DFT results

DFT (LDA) predicts that Ba2HfGeO6 in P4/mmm has a computed band gap E_g of 2.95 eV.
DFT-r2SCAN gives NaAlSe2 in I-42d a computed band gap E_g of 3.36 eV.
DFT-HSE06 gives VCu7 in Fm-3m a total magnetic moment per atom of 0.37 μB per atom.
MACE-MPA-0 (machine-learned potential) predicts that Mo4IrPt2Ni in Amm2 has a V/N of 14.7 Å3/atom.
PET-OMat-S (machine-learned potential) predicts that Zn4Pd6SnPb in C2/m (remark: without LO-TO splitting) has a highest phonon wavenumber at q = 0 (without LO–TO splitting) of 174 cm^-1.
DFT-r2SCAN gives Be3Zn3S4Te2 in P3m1 (+0.75% biaxial strain parallel to (0001)) a V/N of 19.9 Å3/atom.
OFR2 predicts that CaGaPb in P63/mmc has a formation energy per atom of -0.46 eV/atom.
MACE-MPA-0 (machine-learned potential) gives Ag3Au3In2 in C2 (+3% biaxial strain parallel to (001)) a V/N of 19.4 Å3/atom.
DFT-PBEsol gives FeV2S4 in C2/m a formation energy per atom of -0.97 eV/atom.
HSE06+D3(BJ) gives WSnS4 in Pmmn a density of states N(E) averaged over approximately E_F ± 0.4 eV of 0.197 states/eV per atom.
HISS gives In3As2Sb in Immm (+1% biaxial strain parallel to (001)) a computed band gap E_g of 0.00 eV.
r²SCAN+D3(BJ) gives NOFCl2 in P21/c (remark: doubtful) a reciprocal of the direction-averaged inverse hole effective mass of 3.518 m_e.
DFT (LDA) gives LaNbP2 in R-3m a density of states N(E) averaged over approximately E_F ± 0.2 eV of 0.388 states/eV per atom and a Fermi velocity averaged over the Fermi surface of 3.964 10⁵ m/s.
mBEEF gives MgHf2Ni4Al in P-3m1 (-0.5% biaxial strain parallel to (10-10)) a density of states N(E) averaged over approximately E_F ± 0.2 eV of 0.604 states/eV per atom.
DFT-PBEsol predicts that Ce2Ir3PdSi4 in P-4m2 has a formation energy per atom of -1.00 eV/atom.
DFT-HSE06 predicts that SmNiSi in I41md has a computed band gap E_g of 0.00 eV.